Within HSE06, regular Ga–O bond, near-interface, SiO2 on GaN polar faces (0.0 Å into the GaN from interface 1, the Ga face, (0001), of GaN against SiO2, total charge 0, reaction: Ga-O + H2O → Ga-OH + H-O) (remark: one path at one site in one model; the end is hardly a minimum; not checked against measurements) is found to have an energy of the final state with respect to the neutral site plus free H2O of -1.13 eV.